DFT results

With r2SCAN+rVV10, we obtain for a single Ru adatom on Mo(110) with Al in a quarter of its top layer (remark: the added element's arrangement is assumed) an adatom–Mo bond length (shortest) at the most stable site of 2.36 Å, an adsorption height at the most stable site, measured from the clean surface's topmost atom of 1.54 Å, a Bader charge at the preferred adsorption site of -0.95 e and an abs(μ_spin) on the adatom (Hirshfeld, lowest site) of 0.00 μ_B.
Calculations on the NbO2⁻ + Br dissociation channel of isolated NbO2Br⁻ with ωB97M-V//ωB97X-D3(BJ) (remark: not checked against measurements; spin-contaminated) yield a 0 K dissociation energy of 4.79 eV.
Calculations on Li2IrIn [F-43m] (orientation-averaged, single crystal, diffuse surface scattering (p = 0)) with RPBE + a Boltzmann size-effect model (remark: not checked against measurements; its bulk resistivity comes from a calculation that missed its lab check) yield an electrical resistivity at T = 295 K for a square cross-section interconnect line with 5 nm width of 31.9 μΩ·cm, an electrical resistivity at T = 295 K for a square cross-section interconnect line with 10 nm width of 20.2 μΩ·cm, an electrical resistivity at T = 295 K for a square cross-section interconnect line with 20 nm width of 14.2 μΩ·cm and an electrical resistivity at T = 295 K for a square cross-section interconnect line with 50 nm width of 10.7 μΩ·cm.
With r²SCAN, we obtain for a free-standing 3.06 nm thick (100) film of Al3Sc [Pm-3m] (15 atomic layers, both faces Al-terminated, 300 K, current along [011]) (remark: not checked against measurements) a Sharvin conductance per unit width of 20.7 G₀/nm, a ballistic conductance per unit cross-sectional area of 0.523 ×10¹⁵ S/m², a ballistic conductance per area normalized to the bulk value of 0.916 and a bulk-normalized conductivity (CRTA, same τ as bulk) of 0.871.